- tetragonal intermetallic Hf$_{4}$Mn$_{3}$Ru [P4/mmm]: r²SCAN mean interband ε″ (800–2500 nm) 33
- rhombohedral Ta$_{2}$PTe$_{2}$ [R-3m]: r²SCAN+rVV10 d$_{NN}$(Ta–P) 2.46 Å, d$_{NN}$(Ta–Te) 2.86 Å
- monoclinic SrLaFeSnO$_{6}$ [Pc]: r²SCAN+U density of states effective mass for electrons 29 m₀, CB effective density of states at 300 K 3.9e+21 cm^-3, energy of the next same-spin conduction band above the lowest conduction band 0.00 eV, hole eff. mass 2.8 m₀, hole DOS mass m$_{dh}$ 3.6 m₀, VB effective density of states at 300 K 1.7e+20 cm^-3
- monoclinic Sc(NH$_{3}$)(NH$_{2}$)F$_{2}$ [P2$_{1}$/c]: HSE computed band gap E$_{g}$ 6.84 eV
- hexagonal NaPuO$_{2}$(CO$_{3}$) [P6$_{3}$/mmc]: r²SCAN magnetization M 0.00 μB per atom
- tetragonal intermetallic Sc$_{9}$Mg$_{5}$Ni$_{4}$ [P4/mmm]: r²SCAN V$_{zz}$(Ni) -3.70 ×10²¹ V/m², Ni-site field-gradient asymmetry parameter 0.05, magnitude of e²qQ/h at the Ni site 14.5 MHz, highest-frequency Ni NQR line 7.25 MHz
- TiNb2Zn6 [P6/mmm]: r²SCAN reflectance (λ = 450 nm) 46 %, reflectance (λ = 550 nm) 53 %, reflectance (λ = 633 nm) 54 %, reflectance (λ = 650 nm) 54 %
- AmV2(P2O7)2 [P-1]: r²SCAN+U Am local moment 6.01 Bohr magnetons